Computed values

Q: What does r2SCAN give for SrPt(PO<sub>4</sub>)<sub>2</sub> (C2/c, no. 15)?
A: The mean Bader charge on strontium atoms is 1.73 e, the mean Bader charge on platinum atoms is 1.82 e, the mean Bader charge on phosphorus atoms is 3.86 e and the mean Bader charge on oxygen atoms is -1.41 e.

Q: What does r2SCAN give for Li6OsN4 (P42/nmc)?
A: The mean Bader charge on lithium atoms is 0.87 e, the mean Bader charge on osmium atoms is 1.58 e and the mean Bader charge on nitrogen atoms is -1.69 e.

Task: estimate the r2SCAN result for Pd<sub>13</sub>Sn<sub>2</sub> (P-1, no. 2).
Answer: mean Bader charge on palladium atoms -0.14 e and mean Bader charge on tin atoms 0.92 e

Q: What does r2SCAN give for Mg<sub>6</sub>Sn<sub>2</sub>N (Fm-3m, no. 225)?
A: The mean Bader charge on magnesium atoms is 1.49 e, the mean Bader charge on tin atoms is -3.17 e and the mean Bader charge on nitrogen atoms is -2.57 e.

Q: What does r2SCAN give for CdScNpO<sub>6</sub> (P-31c, no. 163)?
A: The mean Bader charge on cadmium atoms is 1.43 e, the mean Bader charge on scandium atoms is 2.09 e, the mean Bader charge on neptunium atoms is 2.90 e and the mean Bader charge on oxygen atoms is -1.07 e.

Q: What does r2SCAN give for Hf<sub>2</sub>Ge (I4/mcm, no. 140)?
A: The mean Bader charge on hafnium atoms is 0.80 e and the mean Bader charge on germanium atoms is -1.60 e.

Task: estimate the r2SCAN result for VRuRhZn (F-43m).
Answer: mean Bader charge on vanadium atoms 1.24 e, mean Bader charge on ruthenium atoms -0.69 e, mean Bader charge on rhodium atoms -0.85 e and mean Bader charge on zinc atoms 0.29 e

Q: What does r2SCAN give for Nb<sub>12</sub>ZnSn<sub>3</sub> (Pmmm, no. 47)?
A: The mean Bader charge on niobium atoms is 0.31 e, the mean Bader charge on zinc atoms is -0.70 e and the mean Bader charge on tin atoms is -0.99 e.